Formula & Space group & System & Theory & Largest ratio of power factor to scattering time at 300 K [×10¹⁰ W/(m K² s)] & Largest ratio of power factor to scattering time at 600 K [×10¹⁰ W/(m K² s)] & Largest ratio of power factor to scattering time at 900 K [×10¹⁰ W/(m K² s)] \\
\hline
orthorhombic copper vanadium oxide (CuVO$_{4}$) & Imma & n-type carriers & HSE06 with spin–orbit coupling & 26 & 38 & 42 \\